First-principles data

Q: What does r2SCAN give for the Ga-F pair (Ga_{Zr}–F_{O}) in monoclinic zirconium(IV) oxide (charge -2, on the O site with 3 Zr at 2.05 to 2.16 Å, atom: F with 2 Zr at 2.07 to 2.21 Å, 1 Ga at 2.34 Å and 1 O at 2.46 Å, part of the defect)?
A: The ground-state Bader charge of F is -0.80 e.

Q: What does r2SCAN give for an O atom (bonded to 2 Ga and 1 Zn; 3.12 Å from the defect) at an O vacancy (charge +2; the missing O was bonded to 2 Ga and 2 Zn; nearest metals Ga at 2.1 Å, Zn at 2.2 Å, Ga at 2.4 Å, Ga at 3.5 Å and Zn at 3.5 Å) in amorphous Ga-Zn oxide (Ga:Zn = 2:1) (remark: not checked against measurements; a learned potential made the glass; includes a lasting rearrangement of the glass; without the cell's charged background, about 0.2 eV higher per unit of positive charge; with the core hole its sign may differ)?
A: The initial-state O 1s core-level binding energy shift relative to the O average in the defect-free film is -0.31 eV and the initial-state contribution to the O 1s binding energy shift, referenced to the same atom with no defect present is 0.20 eV.

Q: What does HSE06 ΔSCF on r2SCAN+rVV10 geometries give for a Ta atom (in C8H24N4Ta; bonded to 4 N, and to 2 O of the surface) of the adsorbed product of the step O-H* + Ta(NMe2)5 → O-Ta(NMe2)4* + HNMe2 on ZnO(0001) (wurtzite, hydroxylated, 5.6 bridging OH/nm²) (coverage 0.92 per nm²) (remark: not checked against measurements; the slab has an unscreened polarization field; the product may have lower forms; less sure for a transition metal in a compound)?
A: The core-level Ta 4f7/2 binding-energy shift relative to Ta bonded to 5 N in gaseous Ta(NMe2)5 is -1.86 eV.

Task: estimate the PBEsol ΔSCF on r2SCAN+rVV10 geometries result for a Si atom (in Cl5Si2; bonded to 2 Cl and Si, and to F of the surface) of reacted Si2Cl6 (split into Cl5FSi2 (with F from the slab, on Hf) and Cl (on Hf)) on HfO2 (amorphous, 6.7 surface F per nm²) (coverage 0.84 per nm²) (remark: not checked against measurements; one small patch, and a learned potential made the glass; the surface is metastable, as it has a lower form; other products may be lower).
Answer: chemical shift ΔEb of the silicon 2p3/2 binding energy relative to silicon bonded to 3 chlorine atoms and to silicon in Si2Cl6 vapour 0.08 eV

Q: What does HISS give for a Cd-for-Ge substitution (Cd_{Ge}) in argutite (germanium(IV) oxide) (net spin 2 μB at charge 0 and 1 μB at charge -1) (remark: such values missed their lab check)?
A: The E(q = 0, Req of q = -1) − E(q = 0, Req of q = 0) is 0.75 eV, the Huang–Rhys factor S for relaxation in charge state 0 from the geometry of charge state -1 is 10, the effective phonon energy ħΩ in charge state 0, along the 0/-1 configuration coordinate is 62 meV, the E(q = -1, Req of q = 0) − E(q = -1, Req of q = -1) is 0.80 eV, the Huang–Rhys factor S for relaxation in charge state -1 from the geometry of charge state 0 is 11 and the effective phonon energy ħΩ in charge state -1, along the 0/-1 configuration coordinate is 66 meV.

Task: estimate the PBEsol result for the band of the antisymmetric Si-O stretch of O bonded to two Si (one mode per cell) at the reacting site before the step O-SiMe3* + SiH(NMe2)3 → O-SiH(NMe2)2* + SiMe3(NMe2) (earlier: SiMe3(NMe2) binds at O-H and loses NMe2 as HNMe2) on Q³ α-cristobalite SiO2(101) surface (4.9 SiOH nm⁻²) (1.6 nm² cell) (remark: not checked against measurements; rough, from few k-points).
Answer: in-plane IR intensity per cell (x + y) 14 km/mol

Task: estimate the r2SCAN result for an O atom (bonded to 4 In; 3.80 Å from the defect) at an O vacancy (charge +2; the missing O was bonded to 2 In and 2 Ga; nearest metals Ga at 2.3 Å, Ga at 2.3 Å, In at 2.4 Å, In at 2.4 Å and In at 3.6 Å) in amorphous indium gallium oxide with an atomic In:Ga ratio of 2:1 (remark: not checked against measurements; a learned potential made the glass; without the cell's charged background, about 0.2 eV higher per unit of positive charge; with the core hole its sign may differ).
Answer: initial-state O 1s core-level binding energy shift relative to the O average in the defect-free film -0.41 eV and initial-state contribution to the O 1s binding energy shift, referenced to the same atom with no defect present -0.08 eV

Task: estimate the PBEsol result for Nb_4/GaN(10-10) (clean surface) (lowest form found, unreacted with the surface) (remark: the same calculation in r2SCAN+rVV10 missed its lab check; the program warned about an electronic state; the flat form isn't level).
Answer: cohesive energy per atom of the adsorbed cluster, including its bonding to the surface, vs. free atoms (positive = bound) 6.02 eV